First-principles data

zincblende AlAs, zinc in an interstitial position, in the lowest form on its migration path; DFT-HSE06 (remark: a rival form or path lies close; not checked against measurements); one third of the trace of the isotropic elastic dipole tensor, Tr(P)/3, in the 0 charge state (positive if the defect expands the lattice) 6.1 eV
bcc Nb, yttrium at a substitutional site; DFT-r2SCAN (remark: the same calculation in PBEsol missed its lab check); elastic dipole P, with P_ij = P δ_ij (positive for expansion of the host) 10.8 eV
Ge-I, complex formed by phosphorus at a substitutional site and gallium at a substitutional site, in its lowest form at each charge; DFT-HSE06; one third of the trace of the isotropic elastic dipole tensor, Tr(P)/3, in the 0 charge state (positive if the defect expands the lattice) -1.9 eV